First-principles data

Task: estimate the DFT-PBEsol result for AuAsO2 (space group P21/m) ((001) plane strained biaxially by +1.6%).
Answer: longest distance from Au to its first shell of neighbours 2.056 Å and strain normal to the (001) plane -1.886 %

Q: What does DFT-r2SCAN give for Au3CuAg2 (space group C2/m) (uniaxial strain ∥ [010]: +1.5%)?
A: The longest distance from Au to its first shell of neighbours is 2.929 Å and the mean transverse strain is -0.653 %.